Simulation summary

Compound; System; Functional; Remark; Result
clean Ge(111)-(2×2) with adatoms; "reaction SiH2Br2(g) → SiH2Br* + Br* (dissociative adsorption; SiH2Br goes to the Ge rest atom and Br to the Ge adatom) at an adatom and the nearest rest atom (bare Ge and bare Ge), 1.66 nm² cell"; transition-state theory on HSE06-D3(BJ)//r²SCAN+rVV10; r2SCAN+rVV10 missed its lab check on barriers; "log10 r (r in s⁻¹ per free site), from the gas phase at 1 Torr and 300 °C 3.3; log10 r (r in s⁻¹ per free site), from the gas phase at 1 Torr and 400 °C 2.9; log10 r (r in s⁻¹ per free site), from the gas phase at 1 Torr and 500 °C 2.6; common logarithm of the rate constant in s⁻¹ for the adsorbed reactant to cross the barrier at 300 °C 9.3; common logarithm of the rate constant in s⁻¹ for the adsorbed reactant to cross the barrier at 400 °C 9.6; common logarithm of the rate constant in s⁻¹ for the adsorbed reactant to cross the barrier at 500 °C 9.9"
α-cristobalite SiO2(101) with 4.9 single silanols per nm²; reaction O-H* + GeH4 → O-GeH3* + H2 (first ligand exchange), 1.63 nm² cell; transition-state theory on rev-vdW-DF2//r²SCAN+rVV10; r2SCAN+rVV10 missed its lab check on barriers; "log10 of the barrier-crossing rate in s⁻¹ per vacant site from the gas phase at 100 °C and 1 Torr -19.9; log10 of the barrier-crossing rate in s⁻¹ per vacant site from the gas phase at 200 °C and 1 Torr -15.1; log10 of the barrier-crossing rate in s⁻¹ per vacant site from the gas phase at 300 °C and 1 Torr -11.9; log10 of the barrier-crossing rate in s⁻¹ per vacant site from the gas phase at 400 °C and 1 Torr -9.7; lg(k/s⁻¹) for passage over the barrier from the adsorbed state at 100 °C -12.7; lg(k/s⁻¹) for passage over the barrier from the adsorbed state at 200 °C -7.5"